When tetragonal Hf<sub>2</sub>FePtSb<sub>2</sub> (hafnium iron platinum antimonide) (I-42d, no. 122) (-1.2% (001) biaxial strain) is calculated with r2SCAN+rVV10, the calculated smallest valence-to-conduction band gap at the same k-point is 1.491 eV. We ran r2SCAN on Zr3N4 (R-3m) and found that its energy relative to the I-43d phase is -8.54 meV/atom. When tetragonal MgCo<sub>4</sub>Ga<sub>3</sub> intermetallic (P4/mmm, no. 123) is calculated with TM, the DOS near E<sub>F</sub> (about ±0.2 eV) is 0.309 states/eV per atom. We ran r2SCAN on trigonal PtNa<sub>2</sub>C<sub>6</sub>N<sub>6</sub> (P-31m, no. 162) ((0001) in-plane biaxial strain of +1.5%, no out-of-plane cell relaxation) and found that its E<sub>strained</sub> − E<sub>unstrained</sub> is 0.495 meV/atom and its average in-plane normal stress (+ tensile, − compressive) is 0.587 GPa. When cubic MgIrAgIn intermetallic (P-43m, no. 215) is calculated with MACE-MPA-0 (machine-learned potential), the formation energy from the elements is -0.20 eV/atom. We ran r2SCAN on trigonal Pb<sub>2</sub>SnSTe<sub>2</sub> (P-3m1, no. 164) and found that its volume is 31.1 A^3/atom. We ran PET-OMat-S (machine-learned potential) on rhombohedral NpIr<sub>2</sub> intermetallic (R-3m, no. 166) and found that its formation energy from the elements is -0.47 eV/atom. When tetragonal ordered Hf<sub>0.2</sub>Zr<sub>0.8</sub>N (I4/mmm, no. 139) is calculated with PBEsol, the volume is 11.7 A^3/atom. We ran AM05 on orthorhombic TiGa<sub>2</sub> intermetallic (Cmmm, no. 65) (uniaxially strained by +2.4% along [010]) and found that its DOS near E<sub>F</sub> (about ±0.2 eV) is 0.438 states/eV per atom. When W18O49 (P2/m) (-0.75% biaxial strain in the (001) plane) is calculated with r2SCAN, the maximum distance from W to its first-shell neighbors is 2.091 Å and the out-of-plane strain ε<sub>⊥</sub> for the (001) orientation is 0.518 %. We ran G0W0+BSE on hexagonal AlB<sub>2</sub>N<sub>3</sub> (P6<sub>3</sub>/m, no. 176) and found that its BSE refractive index at 589 nm is 2.143. When Pb3CdTe4 (R-3m) (+2.4% biaxial strain in the (0001) plane, other dimensions held) is calculated with GFN1-xTB (tight binding), the E<sub>strained</sub> − E<sub>unstrained</sub> is 16.39 meV/atom and the average in-plane normal stress (+ tensile, − compressive) is 3.476 GPa. We ran PET-OMat-S (machine-learned potential) on cubic TiMo<sub>4</sub>In intermetallic (F-43m, no. 216) and found that its polycrystalline P-wave velocity is 5.407 km/s, its v<sub>t</sub> (polycrystal) is 2.587 km/s and its elastic Debye temperature θ<sub>D</sub> is 334.4 K. When tetragonal Ni<sub>12</sub>AlSi<sub>3</sub> (nickel aluminum silicide) (P4/mmm, no. 123) is calculated with SevenNet-0 (machine-learned potential), the volume is 10.8 A^3/atom. We ran PET-OMat-S (machine-learned potential) on rhombohedral Rh<sub>2</sub>CoAgAl<sub>4</sub> intermetallic (R-3m, no. 166) (remark: without LO-TO splitting) and found that its highest Γ-point phonon frequency is 321 cm^-1. We ran LDA on orthorhombic SnHg<sub>2</sub>Zn<sub>2</sub>S<sub>5</sub> (tin mercury zinc sulfide) (C222<sub>1</sub>, no. 20) (remark: doubtful: the gap is so narrow that the bands may be inverted) and found that its hole conductivity effective mass (directional harmonic mean) is 0.915 m_0. When orthorhombic V<sub>2</sub>NiRh intermetallic (Cmcm, no. 63) (uniaxially strained by +3% along [100]) is calculated with r2SCAN, the DOS near E<sub>F</sub> (about ±0.2 eV) is 1.028 states/eV per atom, the E<sub>strained</sub> − E<sub>unstrained</sub> is 4.187 meV/atom and the axial stress under uniaxial loading (tensile positive) is 3.484 GPa. When PbTiP2O8 (C2/m, no. 12) is calculated with r2SCAN, the formation energy from the elements is -2.60 eV/atom. When AgAlTiSe4 (I-4) is calculated with HSE03, the calculated energy gap is 1.81 eV. When orthorhombic NiCu<sub>2</sub> intermetallic (Cmcm, no. 63) is calculated with LDA, the DOS near E<sub>F</sub> (about ±0.2 eV) is 0.474 states/eV per atom. When CaMgGa2Al (I-4m2) is calculated with PBEsol, the volume is 20.6 A^3/atom. We ran LDA on hexagonal UPdSn intermetallic (P6<sub>3</sub>/mmc, no. 194) and found that its total magnetic moment per atom is 0.83 μB per atom. We ran PET-MAD-S 1.6 (machine-learned potential) on rhombohedral K<sub>5</sub>HBr<sub>4</sub> (R-3m, no. 166) and found that its formation energy from the elements is -1.72 eV/atom. When trigonal LiMnIrO<sub>6</sub> (lithium manganese iridium oxide) (P312, no. 149) is calculated with v2-sregTM (remark: doubtful), the DOS near E<sub>F</sub> (about ±0.4 eV) is 0.449 states/eV per atom, the spin polarisation of the electronic states near the Fermi level is -24.30 % and the largest local magnetic moment (spin contribution) is 2.418 Bohr magnetons.